| Compound | Space group | Functional | Energy of mixing from MnRuNiGa and MnFeNiGa in the F-43m structure [meV/atom] | Poisson's ratio (Hill average) | Longitudinal speed of sound in a polycrystal [km/s] | Transverse speed of sound in a polycrystal [km/s] | Elastic Debye temperature [K] |
|---|---|---|---|---|---|---|---|
| Mn3Fe2RuNi3Ga3 | Imm2 | DFT (PBEsol) | -2.533 | 0.311 | 6.072 | 3.182 | 466.3 |